Computed values

GeF(OH)5²⁻ ion in water solution, octahedral, singlet by ωB97M-V/SMD//B3LYP-D4 with no outer waters => WBO(Ge–F) 0.44, min. Ge–O(hydroxo) Wiberg bond order (WBO) 0.54, largest Wiberg index between germanium and any coordinated OH⁻ 0.57